[transition-state theory on r²SCAN+rVV10] amorphous Si3N4 with 4.3 NH2 and 4.3 NH per nm², carrying the product of N-H* + MoCp2H2 → N-MoH2(C5H5)* + CpH, reaction MoH2(C5H5)* + H2 → MoH3* + CpH, 1.16 nm² cell, gas at 10 Pa (remark: not checked against measurements; a lower path may exist; includes a rearrangement of the surface; its edge-sharing tetrahedra may be unusually reactive; one patch of a glass that a learned potential made; the slab has a lower form; with estimated vibrations): base-10 logarithm of the Arrhenius A factor for reaction from the adsorbed precursor state in s⁻¹ at 250 °C = 13.2, decadic logarithm of the rate coefficient in s⁻¹ for reaction out of the adsorbed state at 250 °C = 7.6
[ωB97M-V//r²SCAN+rVV10] amorphous HfO₂ surface with an OH density of 6.7 nm⁻², reaction [C3H7O]* + HfCl4 → Cl* + [C3H7O]HfCl3 at a full inhibitor layer of isopropanol (bound by iPrOH + OH* → C3H7O* + H2O; 5.0 per nm²), 1.19 nm² cell (remark: not checked against measurements; one patch of a glass that a learned potential made; other bonds change too; the top may be a constrained point on the way into the layer): transition-state energy referenced to the reactants at infinite separation = 0.26 eV